Computed values

According to r²SCAN, brannerite V2CdO6 (at 600 K) has a median phonon group velocity (heat-carrying modes, minimum-κ direction) of 1.9 km/s and a median heat-carrier lifetime in the least thermally conductive direction of 0.80 ps.